{"formula": "Li2Pd", "sg": "P-3m1, #164", "xc": "r2SCAN", "smallest principal value of the phonon-limited resistivity tensor at room temperature [uOhm cm]": 2.92, "ratio of the resistivity along the least conductive direction to that along the most conductive": 3.67, "phonon-limited resistivity at 77 K from the Ziman formula (r2SCAN) [uOhm cm]": 0.86, "phonon-limited temperature coefficient of resistivity α (r2SCAN, 300 K) [% per K]": 0.381, "Drude relaxation time at room temperature (r2SCAN) [fs]": 24.4, "plasma energy ħω_p (r2SCAN) [eV]": 5.95}
{"formula": "LiMgPdPt", "sg": "F-43m, #216", "xc": "PBEsol", "smallest principal value of the phonon-limited resistivity tensor at room temperature [uOhm cm]": 3.06, "ratio of the resistivity along the least conductive direction to that along the most conductive": 1.00, "Ziman resistivity ρ_e-ph at T = 77 K [uOhm cm]": 0.57, "temperature coefficient of resistivity (TCR) due to electron-phonon scattering at room temperature [% per K]": 0.36, "Drude relaxation time at room temperature [fs]": 34.7, "ħω_p (PBEsol) [eV]": 6.79}
{"formula": "Ca2MgPd3", "sg": "R-3m", "xc": "r2SCAN", "smallest principal value of the phonon-limited resistivity tensor at room temperature [uOhm cm]": 6.36, "ratio of the resistivity along the least conductive direction to that along the most conductive": 1.65, "phonon-limited resistivity at 77 K from the Ziman formula (r2SCAN) [uOhm cm]": 1.62, "phonon-limited temperature coefficient of resistivity α (r2SCAN, 300 K) [% per K]": 0.35, "Drude relaxation time at room temperature (r2SCAN) [fs]": 26.3, "plasma energy ħω_p (r2SCAN) [eV]": 4.64}
{"formula": "LiRhSb", "sg": "P4/nmm", "xc": "r2SCAN", "smallest principal value of the phonon-limited resistivity tensor at room temperature [uOhm cm]": 41.55}
{"formula": "Hf2P3Se", "sg": "P4mm", "xc": "PBEsol", "smallest principal value of the phonon-limited resistivity tensor at room temperature [uOhm cm]": 21.85, "ratio of the resistivity along the least conductive direction to that along the most conductive": 7.06, "Ziman resistivity ρ_e-ph at T = 77 K [uOhm cm]": 3.86, "temperature coefficient of resistivity (TCR) due to electron-phonon scattering at room temperature [% per K]": 0.38, "Drude relaxation time at room temperature [fs]": 6.6, "ħω_p (PBEsol) [eV]": 4.91}
{"formula": "Heusler LiNi2Ge", "xc": "PBEsol", "smallest principal value of the phonon-limited resistivity tensor at room temperature [uOhm cm]": 8.72, "ratio of the resistivity along the least conductive direction to that along the most conductive": 1.00, "Ziman resistivity ρ_e-ph at T = 77 K [uOhm cm]": 1.44, "temperature coefficient of resistivity (TCR) due to electron-phonon scattering at room temperature [% per K]": 0.36, "Drude relaxation time at room temperature [fs]": 13.2, "ħω_p (PBEsol) [eV]": 6.51}
{"formula": "NiTe", "sg": "R3m", "xc": "PBEsol", "smallest principal value of the phonon-limited resistivity tensor at room temperature [uOhm cm]": 13.03, "ratio of the resistivity along the least conductive direction to that along the most conductive": 3.24, "Ziman resistivity ρ_e-ph at T = 77 K [uOhm cm]": 4.22, "temperature coefficient of resistivity (TCR) due to electron-phonon scattering at room temperature [% per K]": 0.36, "Drude relaxation time at room temperature [fs]": 14.0, "ħω_p (PBEsol) [eV]": 3.80}
{"formula": "La2Ir2I", "sg": "P-6m2, #187", "xc": "PBEsol", "smallest principal value of the phonon-limited resistivity tensor at room temperature [uOhm cm]": 95.82, "ratio of the resistivity along the least conductive direction to that along the most conductive": 4.95, "Ziman resistivity ρ_e-ph at T = 77 K [uOhm cm]": 26.42, "temperature coefficient of resistivity (TCR) due to electron-phonon scattering at room temperature [% per K]": 0.35, "Drude relaxation time at room temperature [fs]": 8.6, "ħω_p (PBEsol) [eV]": 2.08}
{"formula": "InThTe", "sg": "P4/nmm", "xc": "PBEsol", "smallest principal value of the phonon-limited resistivity tensor at room temperature [uOhm cm]": 18.64, "ratio of the resistivity along the least conductive direction to that along the most conductive": 1.29, "Ziman resistivity ρ_e-ph at T = 77 K [uOhm cm]": 4.17, "temperature coefficient of resistivity (TCR) due to electron-phonon scattering at room temperature [% per K]": 0.34, "Drude relaxation time at room temperature [fs]": 12.3, "ħω_p (PBEsol) [eV]": 4.44}
{"formula": "ZrGaAl2", "sg": "I4/mmm", "xc": "PBEsol", "smallest principal value of the phonon-limited resistivity tensor at room temperature [uOhm cm]": 8.55, "ratio of the resistivity along the least conductive direction to that along the most conductive": 2.58, "Ziman resistivity ρ_e-ph at T = 77 K [uOhm cm]": 1.21, "temperature coefficient of resistivity (TCR) due to electron-phonon scattering at room temperature [% per K]": 0.387, "Drude relaxation time at room temperature [fs]": 23.3, "ħω_p (PBEsol) [eV]": 4.42}
{"formula": "NaCu2P2", "sg": "I4/mmm", "xc": "PBEsol", "smallest principal value of the phonon-limited resistivity tensor at room temperature [uOhm cm]": 8.28, "ratio of the resistivity along the least conductive direction to that along the most conductive": 1.39, "Ziman resistivity ρ_e-ph at T = 77 K [uOhm cm]": 1.40, "temperature coefficient of resistivity (TCR) due to electron-phonon scattering at room temperature [% per K]": 0.38, "Drude relaxation time at room temperature [fs]": 22.3, "ħω_p (PBEsol) [eV]": 4.65}
{"formula": "alpha-molybdenum disilicide", "sg": "I4/mmm, #139", "xc": "PBEsol", "smallest principal value of the phonon-limited resistivity tensor at room temperature [uOhm cm]": 11.62, "ratio of the resistivity along the least conductive direction to that along the most conductive": 1.43, "ρ(300 K) for 8 nm × 8 nm wire [uOhm cm]": 23.3}
{"formula": "LaMg2Si2", "sg": "P4/mmm, #123", "xc": "PBEsol", "smallest principal value of the phonon-limited resistivity tensor at room temperature [uOhm cm]": 15.51, "ratio of the resistivity along the least conductive direction to that along the most conductive": 2.08, "Ziman resistivity ρ_e-ph at T = 77 K [uOhm cm]": 2.44, "temperature coefficient of resistivity (TCR) due to electron-phonon scattering at room temperature [% per K]": 0.38, "Drude relaxation time at room temperature [fs]": 17.5, "ħω_p (PBEsol) [eV]": 3.86}
{"formula": "HfZrN2", "sg": "P63/mmc, #194", "xc": "PBEsol", "smallest principal value of the phonon-limited resistivity tensor at room temperature [uOhm cm]": 13.56, "ratio of the resistivity along the least conductive direction to that along the most conductive": 2.62, "Ziman resistivity ρ_e-ph at T = 77 K [uOhm cm]": 1.86, "temperature coefficient of resistivity (TCR) due to electron-phonon scattering at room temperature [% per K]": 0.46, "Drude relaxation time at room temperature [fs]": 38.6, "ħω_p (PBEsol) [eV]": 2.34}
{"formula": "L10 PtZn", "xc": "PBEsol", "smallest principal value of the phonon-limited resistivity tensor at room temperature [uOhm cm]": 2.39, "ratio of the resistivity along the least conductive direction to that along the most conductive": 1.50, "Ziman resistivity ρ_e-ph at T = 77 K [uOhm cm]": 0.58, "temperature coefficient of resistivity (TCR) due to electron-phonon scattering at room temperature [% per K]": 0.35, "Drude relaxation time at room temperature [fs]": 28.4, "ħω_p (PBEsol) [eV]": 7.49}
{"formula": "MgRhH", "sg": "I4/mmm, #139", "xc": "r2SCAN", "smallest principal value of the phonon-limited resistivity tensor at room temperature [uOhm cm]": 7.20}
{"formula": "L12 ZrIr3", "sg": "Pm-3m", "xc": "PBEsol", "smallest principal value of the phonon-limited resistivity tensor at room temperature [uOhm cm]": 10.24, "ratio of the resistivity along the least conductive direction to that along the most conductive": 1.00, "Ziman resistivity ρ_e-ph at T = 77 K [uOhm cm]": 1.60, "temperature coefficient of resistivity (TCR) due to electron-phonon scattering at room temperature [% per K]": 0.36, "Drude relaxation time at room temperature [fs]": 12.3, "ħω_p (PBEsol) [eV]": 6.23}
{"formula": "CsLaHg2Cd2", "sg": "P-3m1, #164", "xc": "r2SCAN", "smallest principal value of the phonon-limited resistivity tensor at room temperature [uOhm cm]": 42.70, "ratio of the resistivity along the least conductive direction to that along the most conductive": 7.03, "phonon-limited resistivity at 77 K from the Ziman formula (r2SCAN) [uOhm cm]": 13.79, "phonon-limited temperature coefficient of resistivity α (r2SCAN, 300 K) [% per K]": 0.34, "Drude relaxation time at room temperature (r2SCAN) [fs]": 6.8, "plasma energy ħω_p (r2SCAN) [eV]": 3.47}
{"formula": "Ti3Ag3O", "sg": "P4/mmm, #123", "xc": "PBEsol", "smallest principal value of the phonon-limited resistivity tensor at room temperature [uOhm cm]": 11.98, "ratio of the resistivity along the least conductive direction to that along the most conductive": 1.84}
{"formula": "YMgCd2", "sg": "Fm-3m, #225", "xc": "PBEsol", "smallest principal value of the phonon-limited resistivity tensor at room temperature [uOhm cm]": 11.31, "ratio of the resistivity along the least conductive direction to that along the most conductive": 1.00, "Ziman resistivity ρ_e-ph at T = 77 K [uOhm cm]": 2.21, "temperature coefficient of resistivity (TCR) due to electron-phonon scattering at room temperature [% per K]": 0.35, "Drude relaxation time at room temperature [fs]": 15.6, "ħω_p (PBEsol) [eV]": 5.27}
{"formula": "Ba2PtIrN2", "sg": "Pmmm, #47", "xc": "PBEsol", "smallest principal value of the phonon-limited resistivity tensor at room temperature [uOhm cm]": 3.40, "ratio of the resistivity along the least conductive direction to that along the most conductive": 12.52, "Ziman resistivity ρ_e-ph at T = 77 K [uOhm cm]": 0.75, "temperature coefficient of resistivity (TCR) due to electron-phonon scattering at room temperature [% per K]": 0.437, "Drude relaxation time at room temperature [fs]": 45.1, "ħω_p (PBEsol) [eV]": 4.66}
{"formula": "SrAu2Si2", "sg": "I4/mmm, #139", "xc": "PBEsol", "smallest principal value of the phonon-limited resistivity tensor at room temperature [uOhm cm]": 11.52, "ratio of the resistivity along the least conductive direction to that along the most conductive": 1.57, "Ziman resistivity ρ_e-ph at T = 77 K [uOhm cm]": 2.72, "temperature coefficient of resistivity (TCR) due to electron-phonon scattering at room temperature [% per K]": 0.36, "Drude relaxation time at room temperature [fs]": 10.2, "ħω_p (PBEsol) [eV]": 5.63}
{"formula": "Hf4TeSe", "sg": "P-6m2", "xc": "PBEsol", "smallest principal value of the phonon-limited resistivity tensor at room temperature [uOhm cm]": 37.50, "ratio of the resistivity along the least conductive direction to that along the most conductive": 9.08, "Ziman resistivity ρ_e-ph at T = 77 K [uOhm cm]": 10.74, "temperature coefficient of resistivity (TCR) due to electron-phonon scattering at room temperature [% per K]": 0.35, "Drude relaxation time at room temperature [fs]": 17.8, "ħω_p (PBEsol) [eV]": 2.27}
{"formula": "copper(II) selenide", "sg": "P63mc, #186", "xc": "PBEsol", "smallest principal value of the phonon-limited resistivity tensor at room temperature [uOhm cm]": 23.61, "ratio of the resistivity along the least conductive direction to that along the most conductive": 1.09, "Ziman resistivity ρ_e-ph at T = 77 K [uOhm cm]": 4.87, "temperature coefficient of resistivity (TCR) due to electron-phonon scattering at room temperature [% per K]": 0.35, "Drude relaxation time at room temperature [fs]": 7.9, "ħω_p (PBEsol) [eV]": 5.07}